intermetallic Ru2HfGa [P4/mmm, no. 123] / r2SCAN meta-GGA / formation energy -0.64 eV/atom
ytterbium ruthenium iridium silicide (YbRuIrSi2) [I-4m2, no. 119] / r2SCAN meta-GGA / average Bader volume per Yb atom 14.9 Å3 / average Bader volume per Ru atom 18.9 Å3 / average Bader volume per Ir atom 22.6 Å3 / average Bader volume per Si atom 12.8 Å3